Calculated properties

| compound | space group | system | functional | density of states N(E) averaged over approximately EF ± 0.4 eV [states/eV per atom] |
|---|---|---|---|---|
| Ta11Nb | #65 | Pb substitutional on Ta (PbTa) (site 2 of 5), doped with 3.03% lead | DFT-PBEsol | 1.151 |